First-principles data

According to r2SCAN with semicore states, a Zn atom (bonded to 4 O at 1.90 to 2.14 Å) in InGaZnO4 with an amorphous structure (defect-free, quenched sample 2) (remark: such values missed their lab check; a learned potential made the glass) has a quadrupole coupling C_Q of ⁶⁷Zn of -25.6 MHz.